First-principles data

With DFT (r2SCAN), we obtain for Nb2CuAl (Pmmm) (under +1% of biaxial strain in the (001) plane ({100} on the underlying tetragonal axes)) an average DOS within approximately ±0.4 eV of the Fermi level of 0.596 states/eV per atom.
With DFT (PBEsol), we obtain for the (110) surface of tetragonal SrC2 (I4/mmm) (14.6 Å film) an EA of 3.07 eV.
Calculations on the (11-20) surface of Rb2PdC2 (P-3m1) (10.7 Å film) with DFT (PBE) (remark: doubtful: it includes the strain energy of another functional's geometry) yield a surface energy γ of 0.34 J/m^2.
Calculations on In3Ga3Sb2As4 (Cm) with DFT (PBEsol) yield a formation energy per atom of -0.16 eV per atom.